Calculated properties

## Ba2Te2S5 in P-1
r²SCAN+rVV10 results
bulk modulus: 27 GPa

## Ca₂Rh₃Cu in R3̄m, rhombohedral
r²SCAN results
log moment slope with log volume: 3.34
hydrostatic bulk modulus: 116 GPa

## Cs₄SrH₆ in R3̄c, rhombohedral
r²SCAN+rVV10 results
quadrupole coupling size (H): 0.0091 MHz
highest NQR line (H): 0.0075 MHz

## V₇Ga₃H₂ in Cmmm, orthorhombic
r²SCAN results
electrons per atom (filled shells, H 1s): 1.1
band centre from the Fermi level (filled shells, H 1s): -7.71 eV

## C₅H₁₀N₂O₇P₂ in P1̄, triclinic
r²SCAN+rVV10 results
electron mass (at 6° from [111]): 7.8 m_e
electron mass (at 10° from [1−10]): 15 m_e
electron mass (at 18° from [11−1]): 39 m_e

## Ca2ScHfO6 in P21/c
r²SCAN results
mean Bader basin volume (Ca): 11.7 Å³
mean Bader basin volume (Sc): 8.2 Å³
mean Bader basin volume (Hf): 9.8 Å³
mean Bader basin volume (O): 14.2 Å³

## Cs3AsO4 in Pnma
r²SCAN results
mean Bader charge (Cs): 0.86 e
mean Bader charge (As): 2.72 e
mean Bader charge (O): -1.33 e

## RaSm₂Mn₂O₇ in I4/mmm, tetragonal
r²SCAN+U results
formation energy: -2.95 eV per atom